Relaxed structures from a DFT study of one impact of a neutral 25 eV Xe atom on bare Si(100), with buckled dimers (p(2×2)); incident along the normal, aimed at a point 0.1 Å from the highest Si atom, on a line that passes 0.10 Å from Si at the top and 1.82 Å from Si 1.4 Å below the top

They can include metastable forms, forms that only their symmetry keeps from distorting, and reference structures, such as a clean host or a free molecule. Many lattices were held, and may come from another functional. Learned potentials proposed many of the starting structures, and made any amorphous part.

A slab after an impact (32 H and 144 Si atoms), relaxed in r2SCAN with the first 64 atoms held:
176
Lattice="10.8715 10.8715 0 -10.8715 10.8715 0 0 0 25.9" pbc="T T F"
H -1.903 3.509 2
H 3.515 3.532 2.007
H -0.791 4.62 2
H 4.622 4.638 2.007
H -4.622 6.233 2.007
H 0.791 6.251 2
H -3.515 7.339 2.007
H 1.903 7.362 2
H -7.338 8.945 2
H 3.533 8.945 2
H -1.92 8.968 2.007
H 8.951 8.968 2.007
H -6.227 10.056 2
H -0.814 10.074 2.007
H 4.644 10.056 2
H 10.057 10.074 2.007
H -10.057 11.669 2.007
H -4.644 11.687 2
H 0.814 11.669 2.007
H 6.227 11.687 2
H -8.951 12.775 2.007
H -3.533 12.798 2
H 1.92 12.775 2.007
H 7.338 12.798 2
H -1.903 14.381 2
H 3.515 14.404 2.007
H -0.791 15.492 2
H 4.621 15.51 2.007
H -4.622 17.105 2.007
H 0.791 17.123 2
H -3.515 18.211 2.007
H 1.903 18.234 2
Si 0 0 2.928
Si -2.718 2.718 2.928
Si 2.718 2.718 2.928
Si -5.436 5.436 2.928
Si 0 5.436 2.928
Si 5.436 5.436 2.928
Si -8.154 8.154 2.928
Si -2.718 8.154 2.928
Si 2.718 8.154 2.928
Si 8.154 8.154 2.928
Si -5.436 10.872 2.928
Si 0 10.872 2.928
Si 5.436 10.872 2.928
Si -2.718 13.589 2.928
Si 2.718 13.589 2.928
Si 0 16.307 2.928
Si -1.359 1.359 4.287
Si -4.077 4.077 4.287
Si 1.359 4.077 4.287
Si -6.795 6.795 4.287
Si -1.359 6.795 4.287
Si 4.077 6.795 4.287
Si -9.513 9.513 4.287
Si -4.077 9.513 4.287
Si 1.359 9.513 4.287
Si 6.795 9.513 4.287
Si -6.795 12.231 4.287
Si -1.359 12.231 4.287
Si 4.077 12.231 4.287
Si -4.077 14.948 4.287
Si 1.359 14.948 4.287
Si -1.359 17.666 4.287
Si -2.72 5.448 5.618
Si -0.01 8.151 5.617
Si -8.154 10.872 5.619
Si 2.723 10.88 5.64
Si -5.424 13.574 5.614
Si 5.43 13.582 5.638
Si 0.008 19.049 5.644
Si -0.001 2.724 5.657
Si 2.717 5.431 5.656
Si -5.437 8.157 5.657
Si 5.418 8.175 5.655
Si -2.706 10.863 5.661
Si 8.138 10.884 5.654
Si 0.022 13.579 5.661
Si -2.744 16.3 5.651
Si 2.73 16.287 5.656
Si -1.369 4.117 6.981
Si -4.046 6.797 6.987
Si 1.315 6.798 6.975
Si 6.748 6.795 7.041
Si -6.818 9.536 6.993
Si -1.325 9.496 7.004
Si 4.062 9.536 7.023
Si 9.513 9.548 7.038
Si -9.481 12.224 6.981
Si -4.091 12.235 6.989
Si 1.393 12.222 7.029
Si 6.77 12.238 7.018
Si -6.787 14.893 6.966
Si -1.364 14.91 7.046
Si 4.093 14.925 7.022
Si 1.398 17.672 7.047
Si -1.284 17.597 7.164
Si -2.75 2.783 8.31
Si -5.413 5.444 8.328
Si 2.645 8.177 8.309
Si -5.432 16.202 8.338
Si -0.036 5.468 8.372
Si -2.684 8.14 8.353
Si -8.176 8.227 8.395
Si 0.05 10.839 8.366
Si -10.802 10.869 8.356
Si -5.465 10.897 8.354
Si 5.408 10.898 8.405
Si -8.129 13.558 8.357
Si -2.766 13.576 8.385
Si 2.765 13.557 8.401
Si 8.115 8.189 8.458
Si 0.11 16.201 8.511
Si -1.304 1.453 9.533
Si 3.919 6.651 9.485
Si 1.344 4.058 9.628
Si -6.776 6.829 9.616
Si -4.075 9.516 9.618
Si -1.36 12.191 9.629
Si -4.057 4.128 9.749
Si -1.353 6.825 9.811
Si -9.524 9.542 9.848
Si 1.404 9.516 9.811
Si 6.717 9.536 9.804
Si -6.804 12.226 9.798
Si 4.106 12.243 9.847
Si -4.101 14.905 9.814
Si 1.483 14.831 9.875
Si -1.346 17.656 9.865
Si 5.291 7.927 10.755
Si -5.438 8.188 10.929
Si -2.729 10.858 10.936
Si 8.26 10.969 10.856
Si -0.023 2.741 10.952
Si 2.66 5.4 10.971
Si -0.04 13.492 11.008
Si 2.777 16.402 10.994
Si -2.746 5.489 11.182
Si 0.005 8.193 11.199
Si 2.805 10.839 11.24
Si -8.153 10.891 11.224
Si -5.445 13.556 11.218
Si 5.448 13.679 11.183
Si -2.716 16.241 11.181
Si -0.014 19.061 11.243
Si 7.226 12.539 12.222
Si 6.676 6.831 12.316
Si -1.397 3.99 12.418
Si -4.245 6.827 12.444
Si 1.505 6.854 12.45
Si 4.21 9.227 12.375
Si 6.796 9.213 12.39
Si -6.642 9.531 12.446
Si 9.309 9.598 12.446
Si -4.064 12.072 12.447
Si 1.34 1.503 12.479
Si 3.918 4.038 12.468
Si -1.355 9.676 12.456
Si 1.252 12.171 12.49
Si -1.208 14.928 12.477
Si 4.114 15.152 12.484
Si 1.354 17.555 12.488
Si 2.045 14.278 12.952
Si -0.759 0.772 13.055
Si 0.698 4.776 13.091
Si 4.631 6.139 13.059
Si -7.458 7.488 13.103
Si -3.414 8.871 13.067
Si -2.015 12.882 13.101
Si 2.218 3.197 13.899
Si -5.889 5.956 13.934
Si -4.961 10.41 13.888
Si -0.468 11.326 13.917
Si 0.516 15.804 13.852
Si -2.291 2.336 13.973
Si 3.195 7.745 13.958

A slab after an impact (32 H and 144 Si atoms), relaxed in PBEsol with the first 64 atoms held:
176
Lattice="10.8715 10.8715 0 -10.8715 10.8715 0 0 0 25.9" pbc="T T F"
H -1.903 3.509 2
H 3.515 3.532 2.007
H -0.791 4.62 2
H 4.622 4.638 2.007
H -4.622 6.233 2.007
H 0.791 6.251 2
H -3.515 7.339 2.007
H 1.903 7.362 2
H -7.338 8.945 2
H 3.533 8.945 2
H -1.92 8.968 2.007
H 8.951 8.968 2.007
H -6.227 10.056 2
H -0.814 10.074 2.007
H 4.644 10.056 2
H 10.057 10.074 2.007
H -10.057 11.669 2.007
H -4.644 11.687 2
H 0.814 11.669 2.007
H 6.227 11.687 2
H -8.951 12.775 2.007
H -3.533 12.798 2
H 1.92 12.775 2.007
H 7.338 12.798 2
H -1.903 14.381 2
H 3.515 14.404 2.007
H -0.791 15.492 2
H 4.621 15.51 2.007
H -4.622 17.105 2.007
H 0.791 17.123 2
H -3.515 18.211 2.007
H 1.903 18.234 2
Si 0 0 2.928
Si -2.718 2.718 2.928
Si 2.718 2.718 2.928
Si -5.436 5.436 2.928
Si 0 5.436 2.928
Si 5.436 5.436 2.928
Si -8.154 8.154 2.928
Si -2.718 8.154 2.928
Si 2.718 8.154 2.928
Si 8.154 8.154 2.928
Si -5.436 10.872 2.928
Si 0 10.872 2.928
Si 5.436 10.872 2.928
Si -2.718 13.589 2.928
Si 2.718 13.589 2.928
Si 0 16.307 2.928
Si -1.359 1.359 4.287
Si -4.077 4.077 4.287
Si 1.359 4.077 4.287
Si -6.795 6.795 4.287
Si -1.359 6.795 4.287
Si 4.077 6.795 4.287
Si -9.513 9.513 4.287
Si -4.077 9.513 4.287
Si 1.359 9.513 4.287
Si 6.795 9.513 4.287
Si -6.795 12.231 4.287
Si -1.359 12.231 4.287
Si 4.077 12.231 4.287
Si -4.077 14.948 4.287
Si 1.359 14.948 4.287
Si -1.359 17.666 4.287
Si -0.014 2.744 5.643
Si -2.698 5.419 5.63
Si 2.699 5.443 5.639
Si -5.429 8.155 5.635
Si -0.001 8.161 5.618
Si -8.176 10.897 5.609
Si -2.75 10.889 5.624
Si 2.703 10.889 5.593
Si -5.461 13.622 5.607
Si 0.003 13.574 5.62
Si 5.475 13.555 5.64
Si -2.691 16.301 5.639
Si 2.708 16.31 5.645
Si 5.46 8.146 5.674
Si 8.166 10.85 5.685
Si -0.028 19.023 5.699
Si -1.393 9.504 6.928
Si -6.795 9.568 6.926
Si 4.038 9.554 6.934
Si -4.151 12.249 6.944
Si 4.103 14.928 6.93
Si 1.353 1.39 6.969
Si -1.368 4.078 7.037
Si 4.091 4.119 6.976
Si -4.046 6.774 6.959
Si 1.35 6.822 6.985
Si 1.371 12.227 6.963
Si -1.351 14.904 6.976
Si -4.016 17.631 7.037
Si 9.5 9.517 7.136
Si 6.822 12.21 7.06
Si 1.338 17.636 7.053
Si -8.13 8.211 8.244
Si -0.04 10.865 8.237
Si -2.726 8.157 8.317
Si 2.701 8.217 8.31
Si -5.503 10.929 8.342
Si 2.834 13.506 8.272
Si -8.111 13.587 8.289
Si -2.822 13.624 8.258
Si 5.489 16.248 8.272
Si 0.035 0.091 8.416
Si -2.691 2.709 8.446
Si -0.04 5.514 8.352
Si 5.375 5.531 8.367
Si 5.38 10.849 8.361
Si 0.155 16.037 8.369
Si 8.096 8.151 8.549
Si -6.622 6.936 9.449
Si 1.561 4.283 9.5
Si -1.511 12.166 9.469
Si 6.206 9.052 9.608
Si 1.244 9.504 9.618
Si -9.356 9.629 9.634
Si -4.098 9.555 9.595
Si 4.341 7.267 9.704
Si 4.046 12.185 9.735
Si -4.202 14.923 9.664
Si -1.413 6.843 9.773
Si -6.825 12.288 9.78
Si 1.687 14.821 9.786
Si 6.738 14.889 9.757
Si -1.355 1.359 9.869
Si -0.82 15.913 10.47
Si -1.728 18.196 10.558
Si 2.91 5.727 10.788
Si 8.087 10.599 10.843
Si 2.977 16.496 10.77
Si -5.372 8.179 10.938
Si -2.81 10.931 10.91
Si 2.484 10.927 10.979
Si 0.441 3.052 11.108
Si -2.838 5.477 11.087
Si -0.106 8.279 11.127
Si 5.397 13.506 11.144
Si -0.661 13.565 11.081
Si -5.499 13.657 11.141
Si 0.25 19.309 11.122
Si -8.081 10.861 11.169
Si -3.182 16.345 11.213
Si 3.744 9.142 11.784
Si 6.023 9.473 11.95
Si -1.519 3.886 12.204
Si 0.944 12.205 12.217
Si 1.974 14.241 12.178
Si 1.62 17.818 12.238
Si 4.086 4.403 12.307
Si 1.32 6.78 12.253
Si 4.129 15.163 12.338
Si -1.39 9.816 12.43
Si 6.635 11.812 12.387
Si -4.083 12.238 12.389
Si -4.233 6.784 12.496
Si 6.361 7.131 12.534
Si -6.554 9.578 12.461
Si -9.627 12.084 12.49
Si 8.9 12.434 12.487
Si 0.358 15.929 12.509
Si -1.245 20.477 12.505
Si 2.164 3.266 13.007
Si -3.434 8.909 13.042
Si -2.084 13.298 13.008
Si -2.257 18.335 12.952
Si 0.426 4.762 13.079
Si -7.197 7.46 13.139
Si -1.883 15.76 13.156
Si 3.248 7.532 13.316
Si -4.911 10.536 13.86
Si 10.387 11.352 13.924
Si -0.593 11.552 13.879
Si 4.885 5.97 13.969
Si 5.072 16.647 14.005

A slab after an impact (32 H and 144 Si atoms), relaxed in RPBE with the first 64 atoms held:
176
Lattice="10.8715 10.8715 0 -10.8715 10.8715 0 0 0 25.9" pbc="T T F"
H -1.903 3.509 2
H 3.515 3.532 2.007
H -0.791 4.62 2
H 4.622 4.638 2.007
H -4.622 6.233 2.007
H 0.791 6.251 2
H -3.515 7.339 2.007
H 1.903 7.362 2
H -7.338 8.945 2
H 3.533 8.945 2
H -1.92 8.968 2.007
H 8.951 8.968 2.007
H -6.227 10.056 2
H -0.814 10.074 2.007
H 4.644 10.056 2
H 10.057 10.074 2.007
H -10.057 11.669 2.007
H -4.644 11.687 2
H 0.814 11.669 2.007
H 6.227 11.687 2
H -8.951 12.775 2.007
H -3.533 12.798 2
H 1.92 12.775 2.007
H 7.338 12.798 2
H -1.903 14.381 2
H 3.515 14.404 2.007
H -0.791 15.492 2
H 4.621 15.51 2.007
H -4.622 17.105 2.007
H 0.791 17.123 2
H -3.515 18.211 2.007
H 1.903 18.234 2
Si 0 0 2.928
Si -2.718 2.718 2.928
Si 2.718 2.718 2.928
Si -5.436 5.436 2.928
Si 0 5.436 2.928
Si 5.436 5.436 2.928
Si -8.154 8.154 2.928
Si -2.718 8.154 2.928
Si 2.718 8.154 2.928
Si 8.154 8.154 2.928
Si -5.436 10.872 2.928
Si 0 10.872 2.928
Si 5.436 10.872 2.928
Si -2.718 13.589 2.928
Si 2.718 13.589 2.928
Si 0 16.307 2.928
Si -1.359 1.359 4.287
Si -4.077 4.077 4.287
Si 1.359 4.077 4.287
Si -6.795 6.795 4.287
Si -1.359 6.795 4.287
Si 4.077 6.795 4.287
Si -9.513 9.513 4.287
Si -4.077 9.513 4.287
Si 1.359 9.513 4.287
Si 6.795 9.513 4.287
Si -6.795 12.231 4.287
Si -1.359 12.231 4.287
Si 4.077 12.231 4.287
Si -4.077 14.948 4.287
Si 1.359 14.948 4.287
Si -1.359 17.666 4.287
Si 2.701 10.885 5.65
Si 5.424 13.605 5.647
Si -0.004 2.725 5.693
Si -2.72 5.444 5.662
Si 2.713 5.438 5.693
Si -5.437 8.15 5.699
Si -0.004 8.153 5.66
Si 5.384 8.154 5.711
Si -8.146 10.865 5.667
Si -2.709 10.867 5.697
Si 8.155 10.922 5.71
Si -5.425 13.577 5.667
Si -0.003 13.588 5.684
Si -2.727 16.261 5.692
Si 2.723 16.307 5.683
Si 0.048 19.031 5.689
Si -2.703 19.01 5.915
Si -9.473 12.232 7.049
Si -6.793 14.906 7.046
Si -1.369 4.11 7.059
Si -4.058 6.776 7.075
Si 1.333 6.809 7.059
Si -6.815 9.522 7.076
Si -1.333 9.494 7.075
Si 4.025 9.555 7.068
Si -4.086 12.24 7.073
Si 1.373 12.224 7.067
Si 6.753 12.284 7.062
Si -1.364 14.938 7.093
Si 4.089 14.936 7.066
Si -4.172 17.553 7.144
Si 1.366 17.664 7.089
Si -1.242 20.475 7.14
Si -2.745 2.767 8.429
Si 2.675 8.176 8.437
Si 5.373 10.938 8.411
Si 2.744 13.569 8.445
Si -0.023 5.468 8.465
Si -2.683 8.125 8.458
Si -8.182 8.181 8.477
Si 0.046 10.843 8.458
Si -10.731 10.926 8.548
Si -5.465 10.897 8.455
Si -8.128 13.567 8.467
Si -2.751 13.606 8.477
Si -0.012 16.315 8.451
Si 5.464 16.268 8.458
Si -2.684 18.997 8.506
Si -5.494 16.163 8.551
Si -1.361 1.393 9.72
Si 4.048 6.794 9.735
Si -4.076 9.512 9.742
Si 6.765 9.558 9.669
Si 1.365 4.088 9.769
Si -1.345 12.221 9.753
Si 1.365 14.941 9.758
Si 4.079 17.654 9.753
Si -1.352 6.797 9.945
Si 1.398 9.52 9.942
Si -6.8 12.229 9.93
Si 4.07 12.251 9.925
Si 6.791 14.922 9.937
Si -1.335 17.628 9.923
Si -4.064 14.924 9.999
Si 1.363 20.358 10
Si 5.45 8.158 10.987
Si 8.152 10.881 10.997
Si -0.012 2.73 11.097
Si 2.718 5.445 11.127
Si -5.439 8.158 11.084
Si -2.722 10.871 11.089
Si 0.005 13.583 11.098
Si 2.713 16.308 11.1
Si -2.729 5.43 11.347
Si 0.022 8.169 11.356
Si -8.146 10.869 11.377
Si 2.798 10.863 11.383
Si 5.454 13.532 11.387
Si -5.446 13.568 11.39
Si -2.72 16.347 11.386
Si -0.076 19.022 11.393
Si 1.29 1.46 12.612
Si -1.395 3.913 12.62
Si -4.235 6.785 12.614
Si 6.811 7.092 12.592
Si 9.13 9.441 12.611
Si -6.632 9.516 12.633
Si 4.378 9.477 12.59
Si -1.338 9.676 12.62
Si 6.882 12.003 12.616
Si -4.081 12.061 12.641
Si 1.24 12.216 12.622
Si -1.201 14.963 12.628
Si 4.093 15.085 12.623
Si 1.327 17.512 12.632
Si 3.934 4.081 12.658
Si 1.577 6.892 12.656
Si 0.73 4.761 13.279
Si 4.734 6.231 13.309
Si -3.417 8.862 13.279
Si 10.015 11.529 13.299
Si -2.002 12.879 13.287
Si 2.01 14.304 13.295
Si 3.416 18.313 13.282
Si 6.737 9.595 13.808
Si 2.22 3.153 14.102
Si 3.274 7.869 14.13
Si -4.982 10.411 14.136
Si -0.426 11.324 14.117
Si 8.494 13.096 14.131
Si 0.438 15.863 14.137
Si 4.985 16.75 14.114
